Crystal; Space group; Case; Method; Remark; Result
Zr3PbO8; I-42m; neutral Zr vacancy (VZr) (8-fold site), supercell size: 24 atoms; r2SCAN; -; "total magnetization of the cell 4 μB; maximum atom-resolved spin moment 0.775 μB"
MgZn7S7Te; P1; Sb substitutional on Zn (SbZn) (site 3 of 7), substituted fraction x = 1/14; HSE06; -; "theoretical largest gap near EF 1.359 eV; theoretical energy gap between occupied and unoccupied states 0.000 eV"
RbFeO6I; P312; neutral O self-interstitial (O_{i}), supercell size: 27 atoms; r2SCAN; -; maximum host-atom displacement 0.050 angstrom
Hf2CSe; R3m; Zr substituting for Hf (site 1 of 2), 1 in 14; r2SCAN; -; "length of lattice vector a 3.419 angstrom; lattice constant c 18.81 angstrom; ⟨d⟩ from the doped site to its 3 NNs 2.385 angstrom; change in average atomic volume 0.305 %"
(010)-oriented Co3Si surface; Cmcm; slab thickness = 3.7 Å; HSE06; doubtful; work function Φ 4.27 eV
Mg2Y3Ag; P4/mmm; -; r²SCAN+SOC; doubtful: it includes the strain energy of another functional's geometry; formation energy from the elements -0.20 eV per atom
(110)-oriented CsVCl6 surface; F-43m; slab thickness = 17.7 Å; r²SCAN+SOC; doubtful: it includes the strain energy of another functional's geometry; surface energy σ 0.05 J/m2
Pb3SnSe4; Pmn21; neutral Sn-on-Se antisite (site 2 of 3), 32-atom cell, from the pure elements; PBEsol; doubtful; energy of formation 1.98 eV
strontium arsenide; Immm; -; LDA; -; "polycrystalline shear modulus in the Voigt-Reuss-Hill approximation 9.90 GPa; Hill Young's modulus EH 26.89 GPa; Poisson's ratio from the Hill-averaged bulk and shear moduli 0.358; longitudinal wave velocity of the polycrystalline aggregate 3.500 km s⁻¹; shear sound speed (polycrystalline) 1.644 km s⁻¹; elastic Debye temperature θD 164.7 K"
(11-20)-oriented HfZrN surface; P3m1; slab thickness = 4.8 Å; PBEsol; -; DOS near EF (about ±0.2 eV) 0.764 states/eV per atom
Sc2Ni3SnGe; Pm; -; r2SCAN; -; "D_calc 6.879 g/cc; mean nearest-neighbor separation 2.549 angstrom; length of lattice vector a 7.439 angstrom; lattice parameter b 4.248 angstrom; lattice constant c 7.443 angstrom; angle β between the conventional lattice vectors a and c 110.2 degrees"
Y2PdSe; R-3m; -; PBEsol; -; "DOS near EF (about ±0.2 eV) 0.683 states/eV per atom; mean Fermi velocity ⟨vF⟩ 3.633 10⁵ m/s"
SrAg2GaSn; I4mm; -; r²SCAN+SOC; -; DOS near EF (about ±0.4 eV) 0.406 states/eV per atom
CdZn3S3Se; P3m1; neutral Se vacancy (VSe), 32-atom cell, chemical potentials of the pure elements; PBEsol; -; energy of formation 1.23 eV
ilmenite-type zinc metastannate; -; vanadium substitutional on Zn, dopant: V, 25%; r2SCAN; -; "total magnetization of the cell 2.906 μB; maximum atom-resolved spin moment 2.288 μB"
UN2; Fm-3m; -; HISS; -; "theoretical largest gap near EF 1.825 eV; theoretical energy gap between occupied and unoccupied states 1.825 eV"